Formula & Symmetry & Method & Result \\
\hline
FeWB4 & P-6m2, #187 & r²SCAN & ε″ (interband, 3 eV) 14; ε″ (interband, 5 eV) 10 \\
Cu2Ca2SbP & P-6m2, #187 & r²SCAN & ε″ (interband, 3 eV) 15; ε″ (interband, 5 eV) 7.0 \\
VS2 & R-3m, #166 & r2SCAN+rVV10 & ε″ (interband, 0.5 eV) 31; ε″ (interband, 0.75 eV) 24; ε″ (interband, 1 eV) 28; ε″ (interband, 1.25 eV) 20; ε″ (interband, 1.5 eV) 10; ε″ (interband, 2 eV) 14 \\
Zn5Zr4Ca & P4/mmm, #123 & r²SCAN & ε″ (interband, 0.5 eV) 53; ε″ (interband, 0.75 eV) 38; ε″ (interband, 1 eV) 32; ε″ (interband, 1.25 eV) 23; ε″ (interband, 1.5 eV) 24; ε″ (interband, 2 eV) 23 \\
CuRhLaCa & Amm2, #38 & r²SCAN & ε″ (interband, 3 eV) 13; ε″ (interband, 5 eV) 4.9 \\
InPt6Ba2As & R-3m, #166 & r²SCAN & ε″ (interband, 3 eV) 11; ε″ (interband, 5 eV) 5.6 \\
Mg6Cu16Si7-type Ni16Nb6Ge7 & - & r²SCAN & ε″ (interband, 0.5 eV) 108; ε″ (interband, 0.75 eV) 57; ε″ (interband, 1 eV) 29; ε″ (interband, 1.25 eV) 27; ε″ (interband, 1.5 eV) 31; ε″ (interband, 2 eV) 24 \\
Zn11InGa & C2/m & r²SCAN & ε″ (interband, 3 eV) 7.6; ε″ (interband, 5 eV) 1.6 \\
Ni2Te & P-3m1, #164 & r2SCAN+rVV10 & ε″ (interband, 0.5 eV) 32; ε″ (interband, 0.75 eV) 33; ε″ (interband, 1 eV) 30; ε″ (interband, 1.25 eV) 27; ε″ (interband, 1.5 eV) 20; ε″ (interband, 2 eV) 15 \\
TlAu5K3 & Imma, #74 & r²SCAN & ε″ (interband, 3 eV) 7.6; ε″ (interband, 5 eV) 3.5 \\
ZnMg2BaSi & I4mm, #107 & r²SCAN & ε″ (interband, 0.5 eV) 15; ε″ (interband, 0.75 eV) 13; ε″ (interband, 1 eV) 7.9; ε″ (interband, 1.25 eV) 14; ε″ (interband, 1.5 eV) 24; ε″ (interband, 2 eV) 22 \\
MgRh2Al3 & Cmcm & r²SCAN & ε″ (interband, 0.5 eV) 26; ε″ (interband, 0.75 eV) 11; ε″ (interband, 1 eV) 6.8; ε″ (interband, 1.25 eV) 5.4; ε″ (interband, 1.5 eV) 5.8; ε″ (interband, 2 eV) 6.0 \\
Al4NiLa & Pmma, #51 & r²SCAN & ε″ (interband, 3 eV) 17; ε″ (interband, 5 eV) 8.1 \\
IrNi2Sr & R3m, #160 & r²SCAN & ε″ (interband, 3 eV) 11; ε″ (interband, 5 eV) 5.4 \\
InIr2Ba2 & Immm, #71 & r²SCAN & ε″ (interband, 0.5 eV) 25; ε″ (interband, 0.75 eV) 23; ε″ (interband, 1 eV) 25; ε″ (interband, 1.25 eV) 21; ε″ (interband, 1.5 eV) 15; ε″ (interband, 2 eV) 16 \\
Pd12NbSc3 & P4/mmm, #123 & r²SCAN & ε″ (interband, 0.5 eV) 23; ε″ (interband, 0.75 eV) 14; ε″ (interband, 1 eV) 13; ε″ (interband, 1.25 eV) 18; ε″ (interband, 1.5 eV) 30; ε″ (interband, 2 eV) 30 \\
Au3La & Fm-3m, #225 & r²SCAN & ε″ (interband, 3 eV) 4.7; ε″ (interband, 5 eV) 7.1 \\
ScBiSbO6 & P-31c, #163 & r²SCAN & ε″ (interband, 3 eV) 1.5; ε″ (interband, 5 eV) 2.0 \\
La2RuZnC & P4/mmm & r²SCAN & ε″ (interband, 0.5 eV) 33; ε″ (interband, 0.75 eV) 37; ε″ (interband, 1 eV) 28; ε″ (interband, 1.25 eV) 26; ε″ (interband, 1.5 eV) 33; ε″ (interband, 2 eV) 16 \\
Fe2VTi & Fm-3m, #225 & r²SCAN & ε″ (interband, 0.5 eV) 42; ε″ (interband, 0.75 eV) 37; ε″ (interband, 1 eV) 30; ε″ (interband, 1.25 eV) 27; ε″ (interband, 1.5 eV) 26; ε″ (interband, 2 eV) 19 \\
Zn5Rh6B & Immm, #71 & r²SCAN & ε″ (interband, 0.5 eV) 66; ε″ (interband, 0.75 eV) 34; ε″ (interband, 1 eV) 20; ε″ (interband, 1.25 eV) 14; ε″ (interband, 1.5 eV) 12; ε″ (interband, 2 eV) 15 \\
In2Pd9Te & P4/mmm, #123 & r²SCAN & ε″ (interband, 3 eV) 11; ε″ (interband, 5 eV) 5.3 \\
Sc10Ge6C & P-31m, #162 & r²SCAN & ε″ (interband, 3 eV) 13; ε″ (interband, 5 eV) 10 \\
AlY2Ca & P4/mmm, #123 & r²SCAN & ε″ (interband, 3 eV) 8.6; ε″ (interband, 5 eV) 4.2 \\
AlPd4Ca2Ge3 & P-4m2, #115 & r²SCAN & ε″ (interband, 3 eV) 4.6; ε″ (interband, 5 eV) 6.3 \\
AlNiPt2 & Cmmm, #65 & r²SCAN & ε″ (interband, 3 eV) 14; ε″ (interband, 5 eV) 7.1 \\
Ti3Ho2Si4 & P41212, #92 & r²SCAN & ε″ (interband, 3 eV) 13; ε″ (interband, 5 eV) 11 \\
TaHfTe4 & C2/m, #12 & r2SCAN+rVV10 & ε″ (interband, 3 eV) 5.9; ε″ (interband, 5 eV) 10 \\
CaRhIrGa2 & P4/nmm & r²SCAN & ε″ (interband, 3 eV) 10; ε″ (interband, 5 eV) 4.5 \\
Pd5Si & C2/m & r²SCAN & ε″ (interband, 0.5 eV) 47; ε″ (interband, 0.75 eV) 43; ε″ (interband, 1 eV) 35; ε″ (interband, 1.25 eV) 29; ε″ (interband, 1.5 eV) 24; ε″ (interband, 2 eV) 16 \\
Zn2Cu3 & Fdd2, #43 & r²SCAN & ε″ (interband, 0.5 eV) 27; ε″ (interband, 0.75 eV) 30; ε″ (interband, 1 eV) 30; ε″ (interband, 1.25 eV) 31; ε″ (interband, 1.5 eV) 30; ε″ (interband, 2 eV) 14 \\
ScTe3 & Cmcm, #63 & r2SCAN+rVV10 & ε″ (interband, 3 eV) 12; ε″ (interband, 5 eV) 4.9 \\